First-principles data

intermetallic Hf2NbFe [Imm2] was studied in r²SCAN, where its magnetization M equals 0.0 μB/atom.